Calculated properties

compound & symmetry & system & functional & mean distance to the nearest neighbour [Å] & shortest distance from B to its first shell of neighbours [Å] & longest distance from B to its first shell of neighbours [Å] \\
\hline
AlBAsSb & #25 & +4.5% strain along the [001] axis, no transverse cell relaxation & DFT-r2SCAN & 2.330 & 2.251 & 2.343 \\